First-principles data

Compound & Space group & Theory & Remark & Energy of mixing from TiCu8 and TiAg8 in the I4/mmm structure [meV/atom] \\
\hline
TiCu$_{5}$Ag$_{3}$ intermetallic & Imm2, No. 44 & EAM (force field) & doubtful: the cell and its end members may not have kept one structure & 47.70 \\
TiCu$_{3}$Ag$_{5}$ intermetallic & Imm2, No. 44 & HSEsol & doubtful: it includes the strain energy of another functional's geometry & 59.71 \\